InGaZnO4 in the amorphous phase, O atom (bonded to 2 In and 1 Zn; to 2 In, 1 Ga and 1 Zn without the defect; 3.02 Å from the defect) at an O vacancy (charge +2; the missing O was bonded to 2 In and 1 Ga; nearest metals Ga at 2.4 Å, In at 2.5 Å, In at 2.5 Å, Ga at 3.0 Å and Zn at 3.1 Å) | r2SCAN (remark: such values missed their lab check; a learned potential made the glass) | ¹⁷O quadrupole coupling C_Q (eQV_zz/h) 4.90 MHz | ηQ 0.83